We ran r²SCAN on Ti-site Sn in amorphous Ti38B25N37 (average over sites) (remark: not checked against measurements; a learned potential made the glass; some hops don't start from their lowest state; sites were chosen for an easy hop of the host's atom) and found that its vacancy exchange barrier with a neighboring Ti vacancy is 0.23 eV.
We ran PBEsol on r2SCAN geometries on Ti-site Pd in amorphous Ti47N33O20 (average over sites) (remark: not checked against measurements; a learned potential made the glass; other atoms move most in some hops; sites were chosen for an easy hop of the host's atom) and found that its vacancy exchange barrier with a neighboring Ti vacancy is 0.45 eV.